Formula & Case & Method & Remark & Intensity-weighted centroid of the harmonic frequencies [1/cm] & Harmonic band position after H → D exchange [1/cm] \\
\hline
α-cristobalite SiO2(101) with 4.9 single silanols per nm² & band of the skeletal bend at CH bonded to two C and O (mixed with the skeletal bend at Hf bonded to five O; rock of CH3 bonded to C; the higher in wavenumber of 2 such; 4 modes per cell) at the reacting site after the step O-H* + Hf(OiPr)4 → O-Hf(OiPr)3* + iPrOH, 1.6 nm² cell & r2SCAN+rVV10 & such values missed their lab check in r2SCAN+rVV10; the product may have lower forms & 465 & 414 \\